{"compound": "intermetallic TiAu2", "space_group": "I4/mmm", "method": "DFT (r2SCAN)", "largest on-site spin moment (sphere-integrated) [μ_B]": 0.65}
{"compound": "AcFe2RhO8", "space_group": "P2/m", "method": "r²SCAN+U", "largest on-site spin moment (sphere-integrated) [μ_B]": 3.68}
{"compound": "Ti6MoRu", "space_group": "I4/mmm", "method": "DFT (r2SCAN)", "largest on-site spin moment (sphere-integrated) [μ_B]": 0.83}
{"compound": "V2Pd9Pt", "space_group": "P4/mmm", "method": "DFT (r2SCAN)", "largest on-site spin moment (sphere-integrated) [μ_B]": 1.63}
{"compound": "CaMnAl4SiO20P3H5", "space_group": "C2/m", "method": "r²SCAN+U", "largest on-site spin moment (sphere-integrated) [μ_B]": 4.22}
{"compound": "BaCoAs2O8", "space_group": "R-3", "method": "r²SCAN+U", "largest on-site spin moment (sphere-integrated) [μ_B]": 0.96}
{"compound": "francium manganese sulfide Fr2MnS2", "space_group": "Ibam", "method": "r²SCAN+rVV10", "largest on-site spin moment (sphere-integrated) [μ_B]": 4.09}
{"compound": "Ba2V3F10", "space_group": "C2/m", "method": "r²SCAN+U", "largest on-site spin moment (sphere-integrated) [μ_B]": 2.25}
{"compound": "intermetallic V6CrCo", "space_group": "Pm-3", "method": "DFT (r2SCAN)", "largest on-site spin moment (sphere-integrated) [μ_B]": 1.36}
{"compound": "intermetallic La2CrAl3", "space_group": "P6_3/mmc", "method": "DFT (r2SCAN)", "largest on-site spin moment (sphere-integrated) [μ_B]": 3.64, "average spin splitting within 1 eV below the valence band maximum [eV]": 0.066, "average spin splitting within 1 eV above the conduction band minimum [eV]": 0.043, "highest degree of spin polarisation of an electric current [%]": 0.0, "energy of the most stable non-altermagnetic spin configuration with respect to the most stable altermagnetic one [meV per magnetic atom]": 2.2}
{"compound": "CaFeGaO4", "space_group": "Cmcm", "method": "r²SCAN+U", "largest on-site spin moment (sphere-integrated) [μ_B]": 3.78}
{"compound": "MnCaO2Cl", "space_group": "C2/m", "method": "r²SCAN+U", "largest on-site spin moment (sphere-integrated) [μ_B]": 3.25}
{"compound": "W2Co3Ir3", "space_group": "Pm", "method": "DFT (r2SCAN)", "largest on-site spin moment (sphere-integrated) [μ_B]": 1.49}
{"compound": "europium lutetium niobium oxide Eu2LuNbO6", "space_group": "P2_1/c", "method": "DFT (r2SCAN)", "largest on-site spin moment (sphere-integrated) [μ_B]": 6.62, "energy of the most stable non-altermagnetic spin configuration with respect to the most stable altermagnetic one [meV per magnetic atom]": -4.0}
{"compound": "zinc cobalt aluminum oxide ZnCoAl4O8", "space_group": "F-43m", "method": "r²SCAN+U", "largest on-site spin moment (sphere-integrated) [μ_B]": 2.49}
{"compound": "rubidium lithium chromium bromide Rb2LiCrBr6", "space_group": "P-3m1", "method": "r²SCAN+U+rVV10", "largest on-site spin moment (sphere-integrated) [μ_B]": 2.90}
{"compound": "chromium manganese carbide Cr2MnC", "space_group": "Cmcm", "method": "DFT (r2SCAN)", "largest on-site spin moment (sphere-integrated) [μ_B]": 2.95}
{"compound": "NbS2", "space_group": "P63/mmc", "method": "r²SCAN+rVV10", "largest on-site spin moment (sphere-integrated) [μ_B]": 0.37}
{"compound": "nickel aluminum arsenide Ni9Al2As", "space_group": "P4/mmm", "method": "DFT (r2SCAN)", "largest on-site spin moment (sphere-integrated) [μ_B]": 0.35}
{"compound": "intermetallic La2FeGa3", "space_group": "P6_3/mmc", "method": "DFT (r2SCAN)", "largest on-site spin moment (sphere-integrated) [μ_B]": 2.74, "energy of the most stable non-altermagnetic spin configuration with respect to the most stable altermagnetic one [meV per magnetic atom]": -34}
{"compound": "CuH10As4O16", "space_group": "P-1", "method": "r²SCAN+U+rVV10", "largest on-site spin moment (sphere-integrated) [μ_B]": 0.75}
{"compound": "vanadium iron silicide VFe3Si4", "space_group": "R3", "method": "DFT (r2SCAN)", "largest on-site spin moment (sphere-integrated) [μ_B]": 1.43}
{"compound": "IrCaTeO6", "space_group": "P-31c", "method": "DFT (r2SCAN)", "largest on-site spin moment (sphere-integrated) [μ_B]": 0.46}
{"compound": "Ba2MnSnSe5", "space_group": "Cmc21", "method": "r²SCAN+rVV10", "largest on-site spin moment (sphere-integrated) [μ_B]": 4.40, "energy of the most stable non-altermagnetic spin configuration with respect to the most stable altermagnetic one [meV per magnetic atom]": -3.9}